At the DFT-r2SCAN level, Mn3CdGe2 (space group P6/mmm) shows a compression modulus of 72 GPa.
According to DFT-PBEsol, Rb2KOCl (space group Cmcm) has a compression modulus of 19 GPa.
According to PET-OMAD-S (machine-learned potential), Sr4Mg3Ag (space group P4/mmm) has a compression modulus of 22 GPa.
At the DFT-PBEsol level, Zn4Al3 (space group P63/m) shows a compression modulus of 81 GPa.